Computed values

thermal ALD of Ni2Al3 on Al-terminated Ni2Al3(10-11) from Ni(Me-amd)2, then Al(N(CH3)2)3, then H2, doses: 10 Pa for 2 s then 100 Pa for 10 s then 100 Pa for 10 s, with 5 s purges, Me-amd: N,N'-dimethylacetamidinate | a mean-field microkinetic model on optB88-vdW//rev-vdW-DF2 (worse than guessing on published processes) (remark: this model missed its lab check; growth from the precursor alone may be false; the precursor already loosens a ligand as it lands; the model has no sink for the precursor's carbon, so any that stays limits growth; saturation is unsure, as dense layers rebuild the surface; unlimited, CVD-like growth from an endless supply of gas, off the film's composition, with solid C favoured; not yet steady) | net Al growth per cycle (300 °C): 0.00 atoms/nm² | net Ni growth per cycle (300 °C): 12000 atoms/nm²
amorphous In-Ga-Zn-O (In:Ga:Zn = 2:1:3), O atom (bonded to 2 In and 1 Ga; to 3 In and 1 Ga without the defect; 2.25 Å from the defect) at an O vacancy (charge +2; the missing O was bonded to 3 In and 1 Zn; nearest metals Zn at 2.1 Å, In at 2.2 Å, In at 2.4 Å, In at 2.6 Å and In at 3.5 Å) | LAK on r²SCAN geometries (remark: such values missed their lab check; a learned potential made the glass; includes a lasting rearrangement of the glass) | quadrupole coupling C_Q of ¹⁷O: 5.57 MHz
S vacancy near the interface of amorphous SiO2 on monolayer MoS2, 1.5 Å into the monolayer MoS2 from interface 2, at a site bonded to 3 Mo, Fermi level at the VBM of monolayer MoS2, against orthorhombic S8 | HSE06+D3(BJ) (remark: one site in one model; includes a wider rearrangement of the stack; not converged with the cell's size; the defect moves or rebonds away from this site; not checked against measurements) | formation energy (charge 0): 3.38 eV
amorphous In-Ga-Zn oxide (In:Ga:Zn = 4:1:1), O atom (bonded to 3 In and 1 Ga; to 2 In and 1 Ga without the defect; 3.44 Å from the defect) at interstitial H (charge +1; as a hydroxyl; nearest metals Ga at 2.7 Å, In at 2.7 Å, In at 2.8 Å, In at 2.9 Å and In at 3.0 Å) | r2SCAN (remark: not checked against measurements; a learned potential made the glass; includes a lasting rearrangement of the glass; without the cell's charged background, about 0.2 eV higher per unit of positive charge; with the core hole its sign may differ) | initial-state O 1s binding-energy shift (relative to its element's mean in the defect-free film): 0.44 eV | initial-state O 1s binding-energy shift (relative to the same atom without the defect): 0.52 eV
m-hafnium oxide, S–Cu defect pair (S_{O}–Cu_{i}), charge 0, spin 1/2, on the O site with 3 Hf at a mean 2.08 Å, about C1 symmetry, nucleus: Hf with 7 O at 2.08 to 2.28 Å and 1 Cu at 2.65 Å, 2.65 Å from the atom with the most spin | HSE06 (remark: hardly checked against measurements for such a metal; this charge is never the stable one; the orbital term is left out, and may be large; the isotropic part lacks core polarization) | isotropic ¹⁷⁷Hf hyperfine coupling a: 31.9 MHz | axial ¹⁷⁷Hf hyperfine coupling b (A∥ = a + 2b): 8.67 MHz
aluminum nitride, O–Si defect pair (O_{N}–Si_{Al}), charge +1, spin 1/2, about Cs symmetry, nucleus: O with 3 Al at 1.82 Å, part of the defect, 2.6 Å from the atom with the most spin | r²SCAN on HSE06 geometries (remark: this charge is never the stable one) | quadrupole coupling eQVzz/h of ¹⁷O: 2.99 MHz | net spin on the atom (in its Voronoi cell): 0.156 electrons
gaseous ZrO, name: zirconium monoxide | binary-encounter-Bethe (BEB) theory on G0W0 levels//ωB97X-D3(BJ) (remark: not checked against measurements; a ground state's spin is unsure; spin-contaminated) | total electron-impact ionization cross section at 8 eV: 0.486 Å² | total electron-impact ionization cross section at 10 eV: 1.39 Å² | total electron-impact ionization cross section at 12 eV: 2.14 Å² | total electron-impact ionization cross section at 15 eV: 3.48 Å² | total electron-impact ionization cross section at 20 eV: 5.05 Å² | total electron-impact ionization cross section at 30 eV: 6.62 Å²
cassiterite (tin dioxide), Hg replacing Sn, charge +1, spin 1/2, about C2h symmetry, nucleus: Sn with 6 O at 2.03 to 2.09 Å, 2.03 Å from the atom with the most spin, mean of 2 alike | HSE06 (remark: the isotropic part lacks core polarization) | principal ¹¹⁹Sn hyperfine value (smallest in size): 183 MHz | principal ¹¹⁹Sn hyperfine value (middle in size): 187 MHz | principal ¹¹⁹Sn hyperfine value (largest in size): 191 MHz
4H-silicon carbide (No. 186), Cl–P defect pair (Cl_{C}–P_{Si}), 4H polytype, charge +1, Cs symmetry, local vibrational mode: the 2nd highest of 3, mostly of atoms other than the defect's P, in a phonon gap | r2SCAN (remark: its lab check passed, but had no case like this) | isotope shift of the harmonic wavenumber (¹³C in place of ¹²C at a C 1.81 Å from the defect's P): -17.3 cm-1
near-interface N_O plus F in an a-HfO2/a-In2O3 stack, within non-crystalline In2O3, 5.5 Å from interface no. 1 | r2SCAN (remark: one site in one model; a metastable level in HSE06; the glass itself may hold the carrier; includes a wider rearrangement of the stack; an unsure charge correction; its depth differs with its charge; the same calculation in HSE06 missed its lab check) | transition level above valence band of amorphous In2O3 (+5/+4): 0.07 eV
chd adsorbed on Ir(111) precovered with 2.5 Me-amd per nm², 1.61 nm² cell, Me-amd: N,N'-dimethylacetamidinate, chd: 1,3-cyclohexadiene | rev-vdW-DF2 (remark: this method missed its lab check on clean surfaces) | adsorption energy (negative if bound): -1.63 eV
amorphous In-Ga-Zn-O (In:Ga:Zn = 3:1:1), Ga atom (bonded to 4 O at 1.82 to 1.89 Å) (the lower in coupling of 2 such), sample 8, generated by quenching, no defect introduced | HSE06 on r²SCAN geometries (remark: such values missed their lab check; a learned potential made the glass) | quadrupole coupling C_Q of ⁷¹Ga: -19.1 MHz
fluorinated wurtzite ZnO(10-10) slab, 11.9 F per nm², Al atom (in AlCl2; bonded to 2 Cl, and to F and O of the surface) of reacted AlCl3 (split into AlCl2 (on F and O) and Cl (on Zn)), adsorbed at an areal density of 0.75/nm² | HSE06 ΔSCF on r²SCAN+rVV10 geometries (remark: not checked against measurements; the surface is metastable, as it has a lower form; other products may be lower) | core-level Al 2p3/2 binding-energy shift (relative to Al bonded to 3 Cl in gaseous AlCl3): -1.29 eV
gallium antimonide, Au replacing Ga | DD-RSH-CAM (remark: an unsure finite-size correction; spin-orbit coupling matters here, and is left out; may be too deep; less sure for a partly filled d or f shell) | transition level above valence band (0/-1): 0.29 eV | transition level below conduction band (0/-1): 0.72 eV | transition level above valence band (-1/-2): 0.53 eV | transition level below conduction band (-1/-2): 0.48 eV
non-crystalline Ga-Zn oxide of metal composition Ga:Zn = 2:1, O atom (bonded to 2 Ga and 1 Zn; 3.72 Å from the defect) at an O vacancy holding two H (charge 0; as two H on metals; the missing O was bonded to 2 Ga and 2 Zn; nearest metals Zn at 1.7 Å, Ga at 2.0 Å, Ga at 2.2 Å, Zn at 2.4 Å and Zn at 3.5 Å) | HSE06 on r²SCAN geometries (remark: such values missed their lab check; a learned potential made the glass) | quadrupole coupling C_Q of ¹⁷O: 6.72 MHz
rutile-phase GeO2 (space group P42/mnm) with 4.17% of the Ge atoms replaced by Sb (1.5×10²¹ cm⁻³), periodic dopants in the neutral charge state, lattice vectors of the r2SCAN-relaxed undoped host, spin-orbit effects omitted | r2SCAN (remark: not checked against measurements) | number of free electrons per dopant: 1
bixbyite yttrium oxide, H–O defect pair (H_{i}–O_{i}), charge 0, spin 1/2, about C1 symmetry, nucleus: O with 4 Y at 2.25 to 2.30 Å, 2.77 Å from the atom with the most spin | HSE06 (remark: this charge is never the stable one) | isotropic ¹⁷O hyperfine coupling a: -6.88 MHz | axial ¹⁷O hyperfine coupling b (A∥ = a + 2b): -5.62 MHz | quadrupole coupling eQVzz/h of ¹⁷O: -0.82 MHz | field-gradient asymmetry η: 0.33 | net spin on the atom (in its Voronoi cell): 0.031 electrons | net s spin on the atom (in its PAW sphere): 0.001 electrons
In:ZrO2 in the antipolar Pbca phase, 6.25 cation% In, with compensating V_O on 1.56% of O sites, epitaxially strained to the (001) plane of the polar phase at 0% biaxial strain, in its own lowest-energy orientation, single Zr30In2O63 SQS | r2SCAN (remark: not checked against measurements) | calculated band gap (counting any defect levels): 3.89 eV
ZrCp(NMe2)3 adsorbed on bare W(110), coverage 0.88 per nm², intact | vdW-DF2 (remark: the same calculation in r2SCAN+rVV10 missed its lab check; partly dissociated, with a bond stretched by over 18%) | adsorption energy (negative if bound): -0.83 eV
amorphous In-Ga-Zn-O (In:Ga:Zn = 1:2:1), Ga atom (bonded to 5 O; 3.93 Å from the defect) at an O vacancy holding two H (charge 0; as two H on metals; the missing O was bonded to 2 Ga and 1 Zn; nearest metals Zn at 1.7 Å, Ga at 1.9 Å, Ga at 2.1 Å, Ga at 3.1 Å and Zn at 3.3 Å) | r2SCAN (remark: such values missed their lab check; a learned potential made the glass) | quadrupole coupling C_Q of ⁷¹Ga: 10.3 MHz | field-gradient asymmetry η: 0.71
fluorite calcium fluoride, V_{Ca}-mediated Li_{Ca} diffusion, path: the lowest for long-range travel, charge -3 | HSE06 (remark: the pair may not be bound; not checked against measurements) | migration barrier: 1.62 eV | migration volume (positive if pressure raises the barrier): 8.3 Å³ | slope of the migration barrier with tensile biaxial strain in the (001) plane (minimum over orientations): -150 meV/% | slope of the migration barrier with tensile biaxial strain in the (001) plane (maximum over orientations): 37 meV/% | slope of the migration barrier with tensile strain under uniaxial stress along [110] (minimum over orientations): -66 meV/% | slope of the migration barrier with tensile strain under uniaxial stress along [110] (maximum over orientations): 59 meV/%
AlH3(N(CH3)3) adsorbed on Al/Co-terminated CoAl(110) precovered with 6.6 Cl per nm², simulation cell of 0.91 nm² in the surface plane | rev-vdW-DF2 (remark: this method missed its lab check on clean surfaces; the layer rearranges into a higher form than its reference, and a lower one may exist; it may split as it lands) | change in adsorption energy from the clean surface (positive if weaker): 0.69 eV
second transition state for cleavage of the Si-N bond in the silicon nitride cluster model Si(NH2)3-NH2 by aqueous HF2⁻, no further explicit waters, etchant at 1 mol/L, associative path; at this point: Si-N breaks | B3LYP-D4/C-PCM | Si-N distance (bond to the leaving group): 2.664 Å | magnitude of the imaginary frequency: 121 cm-1
pristine GaN(10-10), surface Ga atom (bonded to 3 N, and to P of the adsorbate; 0.1 Å below the adsorbate-free surface's top heavy atom) beside intact adsorbed PH3, adsorbed at an areal density of 1.01/nm² | HSE06 ΔSCF on r²SCAN+rVV10 geometries (remark: its lab check passed, but had no case like this) | core-level Ga 2p3/2 binding-energy shift (relative to the substrate's own line): 0.44 eV
Ge(001)-(2×1) with all other surface sites capped by H, reaction SnH3* + H* → SnH2* + H2(g) (elimination from an adsorbed fragment; the group's H leaves with the other site's H) at the two atoms of one dimer (Ge-SnH3 and Ge-H), 2.56 nm² slab cell | rev-vdW-DF2//r²SCAN+rVV10 (remark: not checked against measurements) | activation barrier: 1.27 eV
initially bare Ru(10-10), after adsorbing 13.1 Br per nm², 0.92 nm² cell | r²SCAN+rVV10 (remark: a rebuilt layer, which a real surface needn't reach; from a provisional projection; r2SCAN+rVV10's magnetism here may be an artefact) | mean Br-Ru ICOHP (added Br bonded to 3 Ru): -1.87 eV | mean Br-Ru bond order ICOBI (added Br bonded to 3 Ru): 0.29
lithium niobate (No. 161), brittle cleavage parallel to the (10-11) crystallographic plane, corrugated cut in the LiNbO3-type structure, halves interpenetrating by 0.60 Å, O the outermost species on both sides | PBEsol on rescaled r²SCAN geometries (remark: not checked against measurements; may depend on the slab's thickness; the slab may have begun to change phase, so it may depend on the thickness) | relaxed work of separation (both faces together, in the 1×1 cell): 2.44 J/m²
Rh(Me-amd)(CO)2 + NH2 → Rh(CH3NC(CH3)NCH2)(CO)2 + NH3 in the gas phase, Me-amd: N,N'-dimethylacetamidinate | transition-state theory with Eckart tunneling on ωB97M-V//ωB97X-D3(BJ) (remark: not checked against measurements; overstated, as the saddle lies below the reactants) | log10 of the reaction probability per collision (100 °C, high-pressure limit): -4.3 | log10 of the reaction probability per collision (200 °C, high-pressure limit): -4.5 | log10 of the reaction probability per collision (300 °C, high-pressure limit): -4.6 | log10 of the reaction probability per collision (400 °C, high-pressure limit): -4.6
non-crystalline Ga-Zn oxide of metal composition Ga:Zn = 1:1, O atom (of a hydroxyl; neighbours Ga at 1.86 Å (which has 4 O), Zn at 1.97 Å (4 O); H at 0.986 Å; 0.99 Å from the defect) at interstitial H (charge +1; as a hydroxyl; nearest metals Ga at 2.4 Å, Zn at 2.4 Å, Ga at 2.7 Å, Ga at 2.7 Å and Zn at 2.9 Å) | r2SCAN (remark: such values missed their lab check; a learned potential made the glass; includes a lasting rearrangement of the glass) | quadrupole coupling C_Q of ¹⁷O: 7.22 MHz | field-gradient asymmetry η: 0.55
a-HfO2/a-SiO2 interface with a nearby oxygen vacancy, within non-crystalline SiO2, 5.5 Å from interface no. 1 | r2SCAN (remark: one site in one model; the same calculation in HSE06 missed its lab check) | transition level above valence band of amorphous HfO2 (+2/0): 0.62 eV
non-crystalline In-Ga oxide of metal composition In:Ga = 1:5, O atom (bonded to 1 In and 2 Ga; 3.20 Å from the defect) at interstitial H (charge -1; as a hydroxyl; nearest metals Ga at 2.4 Å, In at 2.6 Å, Ga at 2.7 Å, Ga at 2.9 Å and Ga at 2.9 Å) | r2SCAN (remark: such values missed their lab check; a learned potential made the glass; metals trap two of the electrons, and in HSE06 such forms are almost never as stable as charge +1) | quadrupole coupling C_Q of ¹⁷O: 4.98 MHz | field-gradient asymmetry η: 0.80
bare Mo(110), ordered monolayer of the phosphonic acid C7H9O3P (R-PO(OH)2 → RPO3H* + ½ H2, R = benzyl), 4.09 molecules per nm², 2 per cell | r²SCAN+rVV10 on rev-vdW-DF2 geometries (remark: not checked against measurements) | reaction energy per molecule (from the uncoated surface and the gas, negative if favourable): -3.42 eV | work function of the uncoated surface: 4.77 eV